Calculated properties

1. Hf6C4As (Cmcm), point defect V(Hf)^{×}, Wyckoff position 4c at (0, 0.15, 0.25), Hf-rich limit: r²SCAN formation energy without structural relaxation 4.06 eV
2. Ba3NiRu2O9 (P63/mmc), (0001) surface, ending in half a plane of Ni over BaO3: r²SCAN+U surface energy 1.03 J/m2